DFT results

crystal, symmetry, case, method, distance between Bi and its nearest neighbor Ge in the +1 charge state [Å], "Δr(Bi) from the lattice site, q = +1 [Å]", distance between Bi and its nearest neighbor Ge in the 0 charge state [Å], "Δr(Bi) from the lattice site, q = 0 [Å]", distance between Bi and its nearest neighbor Ge in the -1 charge state [Å], "Δr(Bi) from the lattice site, q = -1 [Å]"
Ge₄SeS₃, "P1̄, #2", "Bi_S defect, alloy with ordered site occupancy, 2i crystallographic site with 3 adjacent germanium atoms, 2.43 Å away on average", DD-RSH-CAM, 2.76, 0.08, 2.75, 0.19, 2.75, 0.30